wurtzite GaN (P63mc), Mn on Ga's site next to interstitial Be, charge +1, spin 5/2, about Cs symmetry, nucleus: Ga with 4 N at 1.91 to 1.97 Å, 3.21 Å from the atom with the most spin by PBEsol on HSE06 geometries -> ⁶⁹Ga quadrupole coupling constant 7.29 MHz, spin-up minus spin-down electron count in the atom's Voronoi cell 0.014 electrons
beta-gallium(III) oxide (C2/m), Cl$_{\mathrm{O}}$–Li$_{\mathrm{Ga}}$ center, charge +1, spin 1, on the Ga site with 4 O at a mean 1.84 Å and the O site with 3 Ga at a mean 1.91 Å, about Cs symmetry, nucleus: Ga with 6 O at 1.93 to 2.07 Å, 1.99 Å from the atom with the most spin, mean of 2 alike by PBEsol on HSE06 geometries -> ⁶⁹Ga quadrupole coupling constant 12.0 MHz, spin-up minus spin-down electron count in the atom's Voronoi cell -0.005 electrons